First-principles data

Crystal, Symmetry, Case, expt., Theory, Remark, Result
TeO₂ (tellurium dioxide), "Pmc2₁, no. 26", -, TeO2 (P41212): formation enthalpy -77.3 kcal/mol (298 K), MACE-MPA-0+D3(BJ) (machine-learned potential), doubtful: it relaxed to a cell whose proportions differ from the given one's by over 8%, E_f -1.2 eV atom⁻¹
C (carbon), "R3̄m, no. 166", "substitutional Se atom (SeC) (site 2 of 2), 1 out of 52", -, r2SCAN+rVV10, -, a 2.468 angstrom; unit-cell edge length c 21.88 angstrom; average distance from the dopant site to its 3 nearest neighbors 1.848 angstrom; ΔV_atom/V_atom 8.160 %
Ba₂CuZn₇, "P4̄m2, no. 115", -, -, LDA, doubtful: it includes the strain energy of another functional's geometry, E_f -0.1 eV atom⁻¹
MgPd₂(0 0 1) surface, "Pnma, no. 62", thickness t = 16.2 Å, -, rev-vdW-DF2, -, WF 4.3 eV